Computed values

At the PBEsol+D3 level, Al6Te2Se3S in P3m1 (+1% biaxial strain in the (0001) plane) shows a reciprocal of the direction-averaged inverse hole effective mass of 0.376 m_0.
At the HSE06+D3 level, C22H24S2 in P-1 (at 1.5 GPa) shows a calculated direct band gap of 3.402 eV.